Calculated properties

At the BEEF-vdW level, Cd3Pb2Se3TeS (space group #8) shows a harmonic mean of the directional hole effective masses of 0.661 m_0.
At the rVV10 level, C5H13Cl3N2Zn (space group #4) (pressurized to 6 GPa) (remark: doubtful) shows a harmonic mean of the directional hole effective masses of 2.694 m_0.
According to r2SCAN+D3(BJ), MnPdO4 (space group #12) (remark: doubtful) has a harmonic mean of the directional hole effective masses of 2.709 m_0.
At the r²SCAN level, Al2AsSb (space group #39) (remark: doubtful) shows a harmonic mean of the directional hole effective masses of 0.364 m_0.
According to LDA, ZnHfN2 (space group I41/amd) has a harmonic mean of the directional hole effective masses of 0.554 m_0.
At the r2SCAN+rVV10 level, Pb4O2TeSe (space group #38) (remark: doubtful) shows a harmonic mean of the directional hole effective masses of 0.463 m_0.
When unstrained CdAs2 (tetragonal, I4122) is measured, the hole mass is 0.346 m_e (single crystal, transverse, cyclotron resonance). According to r²SCAN, CdAs2 (space group I4122) (-0.8% biaxial strain in the (100) plane) (remark: doubtful) has a harmonic mean of the directional hole effective masses of 0.211 m_0.
At the r²SCAN level, Sr2BiNbO6 (space group #12) shows a harmonic mean of the directional hole effective masses of 0.457 m_0, a shear modulus (VRH average) of 51.87 GPa, a Young's modulus E in the Hill approximation of 138.2 GPa, a Poisson's ratio ν_H in the Hill approximation of 0.332 and an isotropic aggregate V_P of 5.667 km s⁻¹.